DFT results

Q: What does AMSET without the carriers' screening of phonons (r²SCAN's bands fitted to HSE06's, with spin-orbit coupling) give for orthorhombic InS?
A: The relative contribution of polar optical phonons to electron scattering in the pure crystal at 600 K is 94 %, the n-type power factor anisotropy at 600 K (AMSET, best-axis peak over worst-axis value at the same doping) is 1.9, the maximum n-type power factor along the best axis at 600 K (AMSET) is 10.0 μW/(cm K²), the electrical conductivity at an electron concentration of 10¹⁹ cm⁻³ and 600 K (AMSET) is 57 S/cm and the electron mobility at n = 10¹⁹ cm⁻³ and 600 K (AMSET) is 36 cm² V⁻¹ s⁻¹.

Q: What does AMSET without the carriers' screening of phonons (r²SCAN's bands fitted to HSE06's, with spin-orbit coupling) give for Sr2SeS [R-3m]?
A: The relative contribution of polar optical phonons to electron scattering in the pure crystal at 600 K is 99 %, the n-type power factor anisotropy at 600 K (AMSET, best-axis peak over worst-axis value at the same doping) is 1.0, the maximum n-type power factor along the best axis at 600 K (AMSET) is 8.1 μW/(cm K²), the electrical conductivity at an electron concentration of 10¹⁹ cm⁻³ and 600 K (AMSET) is 18 S/cm and the electron mobility at n = 10¹⁹ cm⁻³ and 600 K (AMSET) is 11 cm² V⁻¹ s⁻¹.